Simulation summary

transgranular (lattice) diffusion of N in fcc Ir was studied in GGA-PBEsol (remark: the same calculation in r2SCAN missed its lab check), where its sum of migration energy and any defect formation energy equals 2.10 eV.